Calculated properties

## trigonal Ge2Te5V2 (space group P-3m1, No. 164)
rVV10 results
cell volume per atom: 27.2 Å3/atom

## rhombohedral AuHfSeTe (space group R3m, No. 160), at 8 GPa
PET-MAD-S 1.6 (machine-learned potential) results
cell volume per atom: 21.6 Å3/atom